Simulation summary

According to DFT-LDA, Ga2In8PNAs8 [C2, no. 5] (remark: doubtful: it includes the strain energy of another functional's geometry) has an energy of mixing from In4GaPAs4 and In4GaNAs4 in the Imm2 structure of -9.831 meV/atom.